According to r2SCAN, Pt7InGe2Bi2 (I4/mmm) has a NN Pt–Ge separation of 2.43 Å, a NN Pt–In separation of 2.79 Å and a NN Pt–Bi separation of 2.83 Å.

At the r2SCAN level, SrGa2Ge2 (P-3m1) shows a NN Ga–Ge separation of 2.54 Å and a NN Sr–Ge separation of 3.19 Å.

According to r2SCAN+rVV10, BaSe3 (Cmcm) has a closest Se–Se contact distance of 2.37 Å and a NN Ba–Se separation of 3.27 Å.

According to r2SCAN, NbAuZn (I4mm) has a NN Au–Zn separation of 2.73 Å and a NN Nb–Zn separation of 2.78 Å.